Lu5Ni19B6 (space group P6/mmm) by r2SCAN meta-GGA -> unscreened free-carrier plasma energy ħω_p 3.17 eV, minimum unscreened ħω_p over polarizations 2.71 eV, first (lowest) plasmon energy 15.15 eV, plasmonic figure of merit −ε′/ε″ at 633 nm 0.30, absorptance averaged over the solar spectrum in the opaque limit 36 %, luminous transmittance of a 10 nm thick film 22 %
La3Ni2Ga3 (space group P-62m) by r2SCAN meta-GGA -> unscreened free-carrier plasma energy ħω_p 3.58 eV, minimum unscreened ħω_p over polarizations 2.56 eV, first (lowest) plasmon energy 12.96 eV, plasmonic figure of merit −ε′/ε″ at 633 nm 0.56, absorptance averaged over the solar spectrum in the opaque limit 36 %, luminous transmittance of a 10 nm thick film 27 %
Ba2AuZn6Al (space group C2/m) by r2SCAN meta-GGA -> unscreened free-carrier plasma energy ħω_p 3.13 eV, minimum unscreened ħω_p over polarizations 2.61 eV, first (lowest) plasmon energy 10.34 eV, plasmonic figure of merit −ε′/ε″ at 633 nm 0.50, absorptance averaged over the solar spectrum in the opaque limit 37 %, luminous transmittance of a 10 nm thick film 27 %
CuGe3P4 (space group Pmn21) by r2SCAN meta-GGA -> unscreened free-carrier plasma energy ħω_p 3.57 eV, minimum unscreened ħω_p over polarizations 0.94 eV, first (lowest) plasmon energy 1.54 eV, energy width of the transparent range above the plasmon 0.00 eV, absorptance averaged over the solar spectrum in the opaque limit 57 %, luminous transmittance of a 10 nm thick film 32 %
Ca2Pd4Ga3 (space group Cmce) by r2SCAN meta-GGA -> unscreened free-carrier plasma energy ħω_p 3.64 eV, minimum unscreened ħω_p over polarizations 3.27 eV, first (lowest) plasmon energy 12.23 eV, plasmonic figure of merit −ε′/ε″ at 633 nm 0.65, absorptance averaged over the solar spectrum in the opaque limit 34 %, luminous transmittance of a 10 nm thick film 35 %
Zr3P (space group Pnma) by r2SCAN meta-GGA -> unscreened free-carrier plasma energy ħω_p 2.61 eV, minimum unscreened ħω_p over polarizations 2.29 eV, first (lowest) plasmon energy 17.95 eV, absorptance averaged over the solar spectrum in the opaque limit 43 %, luminous transmittance of a 10 nm thick film 21 %, hyperbolic bandwidth 0.00 eV
MgNi3Ge2 (space group P63/mmc) by r2SCAN meta-GGA -> unscreened free-carrier plasma energy ħω_p 5.45 eV, minimum unscreened ħω_p over polarizations 4.12 eV, first (lowest) plasmon energy 17.61 eV, plasmonic figure of merit −ε′/ε″ at 633 nm 0.22, absorptance averaged over the solar spectrum in the opaque limit 39 %, luminous transmittance of a 10 nm thick film 30 %
SrPt2CuAl (space group I-4m2) by r2SCAN meta-GGA -> unscreened free-carrier plasma energy ħω_p 4.86 eV, minimum unscreened ħω_p over polarizations 4.59 eV, first (lowest) plasmon energy 12.82 eV, plasmonic figure of merit −ε′/ε″ at 633 nm 0.18, absorptance averaged over the solar spectrum in the opaque limit 40 %, luminous transmittance of a 10 nm thick film 30 %
Y3Cu2Ga4 (space group C2/m) by r2SCAN meta-GGA -> unscreened free-carrier plasma energy ħω_p 3.66 eV, minimum unscreened ħω_p over polarizations 3.25 eV, first (lowest) plasmon energy 13.97 eV, plasmonic figure of merit −ε′/ε″ at 633 nm 0.37, absorptance averaged over the solar spectrum in the opaque limit 44 %, luminous transmittance of a 10 nm thick film 37 %
Ac4Rh3 (space group C2/m) by r2SCAN meta-GGA -> unscreened free-carrier plasma energy ħω_p 3.28 eV, minimum unscreened ħω_p over polarizations 2.93 eV, first (lowest) plasmon energy 11.27 eV, absorptance averaged over the solar spectrum in the opaque limit 49 %, luminous transmittance of a 10 nm thick film 24 %, hyperbolic bandwidth 0.00 eV
La5P4S (space group I4/mmm) by r²SCAN+rVV10 -> unscreened free-carrier plasma energy ħω_p 2.80 eV, minimum unscreened ħω_p over polarizations 2.08 eV, first (lowest) plasmon energy 0.94 eV, energy width of the transparent range above the plasmon 0.18 eV, absorptance averaged over the solar spectrum in the opaque limit 68 %, luminous transmittance of a 10 nm thick film 50 %
LaBN (space group Cmcm) by r2SCAN meta-GGA -> unscreened free-carrier plasma energy ħω_p 4.33 eV, minimum unscreened ħω_p over polarizations 2.54 eV, first (lowest) plasmon energy 12.75 eV, absorptance averaged over the solar spectrum in the opaque limit 56 %, luminous transmittance of a 10 nm thick film 55 %, hyperbolic bandwidth 0.55 eV
Ni2CoSb (space group P4/mmm) by r2SCAN meta-GGA -> unscreened free-carrier plasma energy ħω_p 4.72 eV, first (lowest) plasmon energy 16.75 eV, absorptance averaged over the solar spectrum in the opaque limit 41 %, luminous transmittance of a 10 nm thick film 20 %, hyperbolic bandwidth 0.00 eV, average imaginary part of the interband relative permittivity (800–2500 nm) 30
Y2RhZn6 (space group P-3m1) by r2SCAN meta-GGA -> unscreened free-carrier plasma energy ħω_p 4.00 eV, minimum unscreened ħω_p over polarizations 3.88 eV, first (lowest) plasmon energy 13.30 eV, plasmonic figure of merit −ε′/ε″ at 633 nm 0.29, absorptance averaged over the solar spectrum in the opaque limit 37 %, luminous transmittance of a 10 nm thick film 24 %
Sr2PtCu3Sn4 (space group P-4m2) by r2SCAN meta-GGA -> unscreened free-carrier plasma energy ħω_p 5.25 eV, minimum unscreened ħω_p over polarizations 3.11 eV, first (lowest) plasmon energy 12.31 eV, plasmonic figure of merit −ε′/ε″ at 633 nm 0.81, absorptance averaged over the solar spectrum in the opaque limit 36 %, luminous transmittance of a 10 nm thick film 42 %
ZrSiTe (space group P4/nmm) by r²SCAN+rVV10 -> unscreened free-carrier plasma energy ħω_p 3.40 eV, minimum unscreened ħω_p over polarizations 1.38 eV, first (lowest) plasmon energy 18.29 eV, absorptance averaged over the solar spectrum in the opaque limit 56 %, luminous transmittance of a 10 nm thick film 34 %, hyperbolic bandwidth 0.18 eV
KIrIn3 (space group Pm-3m) by r2SCAN meta-GGA -> unscreened free-carrier plasma energy ħω_p 2.79 eV, first (lowest) plasmon energy 10.61 eV, absorptance averaged over the solar spectrum in the opaque limit 60 %, luminous transmittance of a 10 nm thick film 25 %, average imaginary part of the interband relative permittivity (800–2500 nm) 1.8
La3In2Al4 (space group C2/m) by r2SCAN meta-GGA -> unscreened free-carrier plasma energy ħω_p 3.45 eV, minimum unscreened ħω_p over polarizations 2.96 eV, first (lowest) plasmon energy 12.18 eV, absorptance averaged over the solar spectrum in the opaque limit 50 %, luminous transmittance of a 10 nm thick film 29 %, hyperbolic bandwidth 0.00 eV
Sc8C3N (space group R-3m) by r2SCAN meta-GGA -> unscreened free-carrier plasma energy ħω_p 2.29 eV, minimum unscreened ħω_p over polarizations 1.12 eV, first (lowest) plasmon energy 12.63 eV, absorptance averaged over the solar spectrum in the opaque limit 59 %, luminous transmittance of a 10 nm thick film 51 %, hyperbolic bandwidth 0.00 eV
Sr2Al3Si (space group R-3m) by r2SCAN meta-GGA -> unscreened free-carrier plasma energy ħω_p 4.42 eV, minimum unscreened ħω_p over polarizations 4.02 eV, first (lowest) plasmon energy 13.04 eV, plasmonic figure of merit −ε′/ε″ at 633 nm 0.39, absorptance averaged over the solar spectrum in the opaque limit 37 %, luminous transmittance of a 10 nm thick film 23 %
Hf3Cu (space group P4/mmm) by r2SCAN meta-GGA -> unscreened free-carrier plasma energy ħω_p 3.06 eV, minimum unscreened ħω_p over polarizations 2.44 eV, first (lowest) plasmon energy 8.83 eV, plasmonic figure of merit −ε′/ε″ at 633 nm 0.18, absorptance averaged over the solar spectrum in the opaque limit 39 %, luminous transmittance of a 10 nm thick film 23 %
Cu3ZnNi4O12 (space group Im-3) by r²SCAN+U -> unscreened free-carrier plasma energy ħω_p 2.60 eV, first (lowest) plasmon energy 7.28 eV, absorptance averaged over the solar spectrum in the opaque limit 60 %, luminous transmittance of a 10 nm thick film 52 %, average imaginary part of the interband relative permittivity (800–2500 nm) 16
Mg2PdAu4 (space group I4/mmm) by r2SCAN meta-GGA -> unscreened free-carrier plasma energy ħω_p 4.75 eV, minimum unscreened ħω_p over polarizations 4.49 eV, plasmonic figure of merit −ε′/ε″ at 633 nm 0.84, absorptance averaged over the solar spectrum in the opaque limit 30 %, luminous transmittance of a 10 nm thick film 28 %, hyperbolic bandwidth 0.00 eV
TiNbMo (space group I4mm) by r2SCAN meta-GGA -> unscreened free-carrier plasma energy ħω_p 5.30 eV, minimum unscreened ħω_p over polarizations 3.77 eV, first (lowest) plasmon energy 10.92 eV, plasmonic figure of merit −ε′/ε″ at 633 nm 0.02, absorptance averaged over the solar spectrum in the opaque limit 35 %, luminous transmittance of a 10 nm thick film 15 %
LaNiC2 (space group Amm2) by r2SCAN meta-GGA -> unscreened free-carrier plasma energy ħω_p 3.13 eV, minimum unscreened ħω_p over polarizations 2.56 eV, first (lowest) plasmon energy 13.67 eV, interband threshold energy E_ib 0.49 eV, absorptance averaged over the solar spectrum in the opaque limit 59 %, luminous transmittance of a 10 nm thick film 38 %
Pt3Cu4 (space group R3) by r2SCAN meta-GGA -> unscreened free-carrier plasma energy ħω_p 4.35 eV, first (lowest) plasmon energy 23.71 eV, plasmonic figure of merit −ε′/ε″ at 633 nm 0.41, absorptance averaged over the solar spectrum in the opaque limit 34 %, luminous transmittance of a 10 nm thick film 21 %, hyperbolic bandwidth 0.00 eV
Mg2Pd3 (space group P4/mmm) by r2SCAN meta-GGA -> unscreened free-carrier plasma energy ħω_p 5.69 eV, minimum unscreened ħω_p over polarizations 4.47 eV, plasmonic figure of merit −ε′/ε″ at 633 nm 0.64, absorptance averaged over the solar spectrum in the opaque limit 31 %, luminous transmittance of a 10 nm thick film 32 %, hyperbolic bandwidth 0.00 eV
Ca2Au6Al3 (space group R-3c) by r2SCAN meta-GGA -> unscreened free-carrier plasma energy ħω_p 3.58 eV, first (lowest) plasmon energy 10.79 eV, plasmonic figure of merit −ε′/ε″ at 633 nm 0.57, absorptance averaged over the solar spectrum in the opaque limit 35 %, luminous transmittance of a 10 nm thick film 30 %, hyperbolic bandwidth 0.00 eV
W3CrB2 (space group Fmm2) by r2SCAN meta-GGA -> unscreened free-carrier plasma energy ħω_p 4.00 eV, minimum unscreened ħω_p over polarizations 3.66 eV, absorptance averaged over the solar spectrum in the opaque limit 42 %, luminous transmittance of a 10 nm thick film 19 %, hyperbolic bandwidth 0.00 eV, average imaginary part of the interband relative permittivity (800–2500 nm) 42
RhAuBi2 (space group P-3m1) by r2SCAN meta-GGA -> unscreened free-carrier plasma energy ħω_p 5.93 eV, minimum unscreened ħω_p over polarizations 4.70 eV, first (lowest) plasmon energy 12.63 eV, plasmonic figure of merit −ε′/ε″ at 633 nm 0.32, absorptance averaged over the solar spectrum in the opaque limit 34 %, luminous transmittance of a 10 nm thick film 19 %
Pd2Pt3Ga8 (space group Cmmm) by r2SCAN meta-GGA -> unscreened free-carrier plasma energy ħω_p 5.20 eV, minimum unscreened ħω_p over polarizations 4.99 eV, first (lowest) plasmon energy 14.51 eV, plasmonic figure of merit −ε′/ε″ at 633 nm 0.54, absorptance averaged over the solar spectrum in the opaque limit 34 %, luminous transmittance of a 10 nm thick film 29 %
MgPd2Ag (space group P4/mmm) by r2SCAN meta-GGA -> unscreened free-carrier plasma energy ħω_p 6.30 eV, minimum unscreened ħω_p over polarizations 5.99 eV, plasmonic figure of merit −ε′/ε″ at 633 nm 0.24, absorptance averaged over the solar spectrum in the opaque limit 37 %, luminous transmittance of a 10 nm thick film 26 %, hyperbolic bandwidth 0.00 eV